DFT results

compound; symmetry; system; method; ¹⁴N nuclear quadrupole coupling constant [MHz]; Voronoi spin population of the atom [electrons]
wurtzite AlN; P63mc; Li on Al's site next to Sc on Al's site, charge +1, spin 3/2, about Cs symmetry, nucleus: N with 3 Al at 1.89 to 1.92 Å and 1 Li at 2.07 Å, 3.53 Å from the atom with the most spin, mean of 2 alike; r2SCAN on HSE06 geometries; 4.86; 0.668